Simulation summary

According to r²SCAN+rVV10, GaSr₂SiP (space group P2₁/m) (at 300 K) has a κ_lat (a axis) of 2.1 W/(m·K), a lattice thermal conductivity along the b axis of 5.2 W/(m·K) and a κL along c of 1.9 W/(m·K).

According to DFT-r2SCAN, jeppeite (K2Ti6O13) (space group C2/m) (at 300 K) has a lattice heat conductivity of 4.2 W/(m·K), a κL (isotopically pure) of 4.2 W/(m·K), a phonon thermal conductivity κph in grains of size 100 nm of 3.3 W/(m·K), a lattice contribution to the thermal diffusivity of 1.7 mm²/s, a constant-volume heat capacity of 2.47 MJ/(m³ K) and a heat-capacity-weighted mean anharmonic linewidth relative to frequency (%) of 2.9. As measured, K2Ti6O13 (C2/m) has a thermal conductivity of 3.52 W/(m K) (ceramic, 300 K, 2.2% porosity).

According to r²SCAN+U, CoMnTeO6 (space group P42nm) (at 600 K) has a lattice heat conductivity of 10 W/(m·K), a κL (isotopically pure) of 10 W/(m·K), a phonon thermal conductivity κph in grains of size 100 nm of 7.1 W/(m·K), a lattice contribution to the thermal diffusivity of 2.8 mm²/s, a constant-volume heat capacity of 3.64 MJ/(m³ K) and a heat-capacity-weighted mean anharmonic linewidth relative to frequency (%) of 1.9.

At the DFT-r2SCAN level, RhAuS₂ (space group R-3m) (at 600 K) shows a κ_lat (a axis) of 12 W/(m·K), a lattice thermal conductivity along the b axis of 12 W/(m·K) and a κL along c of 12 W/(m·K).

At the r²SCAN+U level, GaMoO3 (space group C2/c) (at 300 K) shows a lattice heat conductivity of 14 W/(m·K), a κL (isotopically pure) of 15 W/(m·K), a phonon thermal conductivity κph in grains of size 100 nm of 7.5 W/(m·K), a lattice contribution to the thermal diffusivity of 6.0 mm²/s, a constant-volume heat capacity of 2.39 MJ/(m³ K) and a heat-capacity-weighted mean anharmonic linewidth relative to frequency (%) of 1.1.

According to r²SCAN+U, Sr2MnSn2O8 (space group C2/m) (at 300 K) has a κ_lat (a axis) of 7.7 W/(m·K), a lattice thermal conductivity along the b axis of 12 W/(m·K) and a κL along c of 10 W/(m·K).

According to r²SCAN+rVV10, Ga₂BaTe₄ (space group Cccm) (at 300 K) has a lattice heat conductivity of 1.8 W/(m·K), a κL (isotopically pure) of 1.8 W/(m·K), a phonon thermal conductivity κph in grains of size 100 nm of 1.3 W/(m·K), a lattice contribution to the thermal diffusivity of 1.6 mm²/s, a constant-volume heat capacity of 1.15 MJ/(m³ K) and a heat-capacity-weighted mean anharmonic linewidth relative to frequency (%) of 1.4.

According to r²SCAN+U, vanadium dioxide (space group Pbca) (at 600 K) (remark: These force constants put the top of the spectrum at 813 cm⁻¹, where frozen waves give 856, so the fit is doubtful) has a κ_lat (a axis) of 6.3 W/(m·K), a lattice thermal conductivity along the b axis of 5.8 W/(m·K) and a κL along c of 6.7 W/(m·K).

According to r²SCAN+rVV10, AgLaBaTe₂S (space group Cmcm) (at 300 K) has a κ_lat (a axis) of 2.3 W/(m·K), a lattice thermal conductivity along the b axis of 1.5 W/(m·K) and a κL along c of 2.0 W/(m·K).

According to DFT-r2SCAN, MgBaO₂ (space group Cmcm) (at 600 K) has a lattice heat conductivity of 3.2 W/(m·K), a κL (isotopically pure) of 3.3 W/(m·K), a phonon thermal conductivity κph in grains of size 100 nm of 2.8 W/(m·K), a lattice contribution to the thermal diffusivity of 1.3 mm²/s, a constant-volume heat capacity of 2.50 MJ/(m³ K) and a heat-capacity-weighted mean anharmonic linewidth relative to frequency (%) of 5.3.

At the r²SCAN+U+rVV10 level, Mn₃CdBr₈ (space group R-3m) (at 300 K) shows a lattice heat conductivity of 1.9 W/(m·K), a κL (isotopically pure) of 1.9 W/(m·K), a phonon thermal conductivity κph in grains of size 100 nm of 1.5 W/(m·K), a lattice contribution to the thermal diffusivity of 1.3 mm²/s, a constant-volume heat capacity of 1.46 MJ/(m³ K) and a heat-capacity-weighted mean anharmonic linewidth relative to frequency (%) of 3.9.

According to DFT-r2SCAN, magnesium germanium nitride (space group I-42d) (at 600 K) has a κ_lat (a axis) of 29 W/(m·K), a lattice thermal conductivity along the b axis of 29 W/(m·K) and a κL along c of 31 W/(m·K).